According to PBE0, ScSiGeNbO8 in I-4m2 has a computed E<sub>g</sub> of 5.51 eV. At the r2SCAN level, Mg<sub>2</sub>N<sub>3</sub>P<sub>5</sub>Si<sub>4</sub>Zn<sub>2</sub> in P1 (remark: doubtful: it includes the strain energy of another functional's geometry) shows an E<sub>mix</sub> (ref. MgZnSi<sub>2</sub>N<sub>4</sub> and MgZnSi<sub>2</sub>P<sub>4</sub>, both P21) of 119.9 meV atom⁻¹. According to PBE, the (100) surface of Mn2AlB2 MAB phase in Cmmm (10.1 Å film) has a mean distance to the closest neighbouring atom of 2.008 Å, a film thickness measured between the outermost atomic centers of 8.839 Å and a minimum distance between any two atoms of 1.745 Å. At the r2SCAN+D3(BJ) level, a 2D form of ordered In<sub>0.5</sub>Ga<sub>0.5</sub>S<sub>0.5</sub>Se<sub>0.5</sub> in R3m (layer number N = 1) (remark: doubtful) shows a harmonic average of the effective mass of holes over crystal directions of 3.643 mₑ. According to LDA, silicon(100) in C2/m (10.4-Å-thick slab passivated with hydrogen) has a computed E<sub>g</sub> of 1.08 eV. Measurements on bulk Si (diamond structure, Fd-3m) find a band gap of 1.1 eV (0 K). According to PBE, Al<sub>2</sub>Pd(111) in Fm-3m (6.9 Å thick film) has a surface energy σ of 1.13 J m-2. At the PBE level, substitutional tantalum on the niobium site (Ta<sub>Nb</sub>) in Al<sub>10</sub>NbW in P312 (1-in-4 replacement) shows a cell parameter a of 4.951 Å, a unit cell dimension c of 8.981 Å, a ⟨d⟩ from the doped site to its 12 NNs of 2.832 Å and a relative change in volume per atom of -0.007 %. At the LDA level, zirconium nitride(10-10) in P6<sub>3</sub>/mmc (5.5 Å thick film) shows an E<sub>vac</sub> − E<sub>F</sub> of 3.67 eV. Experimentally, ZrN (Fm-3m) has a work function of 3.9 eV.